Simulation summary

| crystal | symmetry | case | theory | remark | surface energy [J/m2] |
|---|---|---|---|---|---|
| spinel ZnV$_2$O$_4$ | - | (311) surface | r²SCAN | - | 1.56 |
| HfZrN | P3m1 | (10-11) surface | r²SCAN | - | 1.66 |
| cryolite (sodium hexafluoroaluminate) | - | (001) surface | r²SCAN+rVV10 | - | 0.74 |
| Tb$_4$CoAg | F$\bar{4}$3m | (311) surface, NM calculation | r²SCAN | - | 1.15 |
| Ti$_4$CO | I4$_1$md | (310) surface | r²SCAN | - | 2.39 |
| Dy$_3$TlS | Pnma | (001) surface | r²SCAN+rVV10 | - | 1.30 |
| MgBeSe$_2$ | I$\bar{4}$2d | (102) surface | r²SCAN | - | 0.50 |
| Ti$_3$Co$_4$Zn | R$\bar{3}$m | (11$\bar{2}$0) surface | r²SCAN | - | 2.38 |
| orthorhombic perovskite cadmium titanate | Pnma | (010) surface | r²SCAN | - | 1.12 |
| copper metaphosphate | C2/c | (310) surface | r²SCAN | - | 0.68 |
| LaRuGe$_2$ | P2$_1$/m | (001) surface | r²SCAN | - | 1.07 |
| GeSi$_7$ | P$\bar{4}$3m | (100) surface | r²SCAN | may be polar | 1.45 |